{"compound": "Al_W in a-W64B20N16", "system": "average over sites", "method": "PBEsol on r2SCAN geometries", "remark": "not checked against measurements; a learned potential made the glass; only 2 sites gave a value; sites were chosen for an easy hop of the host's atom", "vacancy binding energy, E_b, with a neighbouring W vacancy (positive if attractive) [eV]": 0.09}
{"compound": "Ta_W in a-Ni55W45", "system": "average over sites", "method": "PBEsol on r2SCAN geometries", "remark": "not checked against measurements; a learned potential made the glass; only 1 site gave a value; sites were chosen for an easy hop of the host's atom", "vacancy binding energy, E_b, with a neighbouring W vacancy (positive if attractive) [eV]": 0.08, "barrier to jump into a neighbouring W vacancy [eV]": 0.63}